SrCd₂O₃ (Immm), using the SrZn₂O₃ cell parameters
functional: r²SCAN+D4
calculated minimum direct band gap: 1.725 eV

ordered Sn₀.₅Si₀.₁₂₅Ge₀.₃₇₅ (Pmm2)
functional: r²SCAN
remark: without LO-TO splitting
highest Γ-point phonon frequency: 345 1/cm

CrAl4 (Im-3m)
functional: AM05
lowest zone-centre optic mode frequency (negative when imaginary): -59.52 1/cm

Na₂BeGeS₄ (I4̄)
functional: PET-MAD-S 1.6 (machine-learned potential)
C11: 90.84 GPa
C12: 29.16 GPa
C13: 34.18 GPa
C33: 38.38 GPa
C44: 28.56 GPa
maximum zone-centre phonon frequency ω_max of the modelled cell: 547.4 1/cm